Q: What does DFT (LDA) give for Al4Ni7Y (space group Pm, monoclinic)?
A: The density of states within about 0.4 eV of the Fermi level is 0.493 states/eV per atom.

Task: estimate the DFT-HSE06 result for TiTaSi4 (space group P2/c, monoclinic) (biaxial ε_∥ = +0.75%, (100) plane).
Answer: density of states within about 0.4 eV of the Fermi level 0.229 states/eV per atom, energy relative to the unstrained cell 1.870 meV/atom and mean in-plane stress, positive in tension 2.780 GPa

Task: estimate the DFT-HSE06 result for Ti2NbCo6Ni3 (space group R3m).
Answer: density of states within about 0.4 eV of the Fermi level 0.482 states/eV per atom

Q: What does r2SCAN+rVV10 give for Sn5S6Te4 (space group P3m1)?
A: The density of states within about 0.4 eV of the Fermi level is 0.246 states/eV per atom.

Q: What does SCAN give for Al4NiCoRu2 (space group P4/mmm, tetragonal) (100% unlike-species pairs, P4/mmm ordering)?
A: The density of states within about 0.4 eV of the Fermi level is 0.254 states/eV per atom.

Task: estimate the DFT-HSE06 result for Cu2Au8Mn (space group C2/m, monoclinic).
Answer: density of states within about 0.4 eV of the Fermi level 0.239 states/eV per atom, spin polarisation near the Fermi level -2.30 % and largest spin moment on one atom 4.493 μB

Q: What does DFT-PBEsol give for Mo3TiS2Se6 (space group P3m1, trigonal)?
A: The density of states within about 0.4 eV of the Fermi level is 0.162 states/eV per atom.

Q: What does DFT-r2SCAN give for Al12Cu2LaSr (space group I4/mmm, tetragonal) (at the lattice parameters of SrLaCu2Ga12)?
A: The density of states within about 0.4 eV of the Fermi level is 0.246 states/eV per atom.

Q: What does SOGGA give for Ti2Ru2CoCuAl2 (space group I-4)?
A: The density of states within about 0.4 eV of the Fermi level is 0.459 states/eV per atom and the energy relative to the P-4m2 order with 100% unlike pairs is -18.82 meV/atom.

Task: estimate the DFT-PBEsol result for Pd3Sn7 (space group Im-3m).
Answer: density of states within about 0.4 eV of the Fermi level 0.513 states/eV per atom

Q: What does OFR2 give for MnAl12 (space group Im-3) (at 10 GPa)?
A: The density of states within about 0.4 eV of the Fermi level is 0.254 states/eV per atom.

Q: What does DFT (LDA) give for Fe2NiB (space group Pnma) (+1.5% shear strain between [001] and [100])?
A: The density of states within about 0.4 eV of the Fermi level is 0.783 states/eV per atom, the spin polarisation near the Fermi level is -27.56 % and the largest spin moment on one atom is 2.062 μB.

Q: What does HSE03 give for TaNbSe (space group P4mm) (P4mm order with 54% unlike pairs)?
A: The density of states within about 0.4 eV of the Fermi level is 0.499 states/eV per atom.

Task: estimate the DFT-PBEsol result for PbAg6Mg5 (space group Immm, orthorhombic).
Answer: density of states within about 0.4 eV of the Fermi level 0.271 states/eV per atom

Task: estimate the DFT-r2SCAN result for Au3Ag4Cu2Bi3 (space group P3m1) (on the lattice of Au3Ag4Cu2Sn3).
Answer: density of states within about 0.4 eV of the Fermi level 0.303 states/eV per atom

Q: What does r2SCAN+rVV10 give for W4HfSe10 (space group P-3m1, trigonal)?
A: The density of states within about 0.4 eV of the Fermi level is 0.414 states/eV per atom.

Task: estimate the DFT-PBEsol result for Ga2ZrHf (space group I-4m2, tetragonal).
Answer: density of states within about 0.4 eV of the Fermi level 0.600 states/eV per atom

Task: estimate the optPBE-vdW result for Ti3Ru2Ir (space group I4/mmm) (+2.4% biaxial strain in the (001) plane).
Answer: density of states within about 0.4 eV of the Fermi level 0.941 states/eV per atom

Task: estimate the r2SCAN+SOC result for Sb3Se4 (space group P63/m, hexagonal).
Answer: density of states within about 0.4 eV of the Fermi level 0.422 states/eV per atom

Q: What does AM05 give for Hf2Mn2CSi2 (space group I4/mmm, tetragonal) (ISPIN = 1)?
A: The density of states within about 0.4 eV of the Fermi level is 0.862 states/eV per atom.

Task: estimate the DFT-r2SCAN result for PbSi5 (space group Fmm2, orthorhombic) (at 0.5 GPa).
Answer: density of states within about 0.4 eV of the Fermi level 0.092 states/eV per atom

Task: estimate the r2SCAN+SOC result for Rh8HfZn3 (space group P3m1, trigonal).
Answer: density of states within about 0.4 eV of the Fermi level 0.669 states/eV per atom

Task: estimate the DFT-PBEsol result for ZnRu3Ta8 (space group P4/mmm, tetragonal).
Answer: density of states within about 0.4 eV of the Fermi level 0.742 states/eV per atom, shear modulus (Hill average) 59.62 GPa, Young's modulus (Hill average) 164.9 GPa, elastic constant C11 286.8 GPa, elastic constant C12 262.4 GPa and elastic constant C13 175.9 GPa

Q: What does DFT-r2SCAN give for Y3Fe3Sn (space group Cmcm)?
A: The density of states within about 0.4 eV of the Fermi level is 0.898 states/eV per atom, the spin polarisation near the Fermi level is -34.87 % and the largest spin moment on one atom is 2.665 μB.